Calculated properties

[r²SCAN] Y2Rh2B in #15, non-spin-polarized: mean atomic volume = 18.1 A^3/atom
[r2SCAN+D4] CNSeI in Pnma: mean atomic volume = 27.0 A^3/atom
[PBE] PmLuO3 in #8, gap: HSE06, wavelength: 589, thickness: 500 (remark: 4f levels left out): computed Kane energy at the minimum direct band gap = 0.77 eV
[r2SCAN+U+rVV10] NaVWCl6 in #149: computed energy band gap = 3.15 eV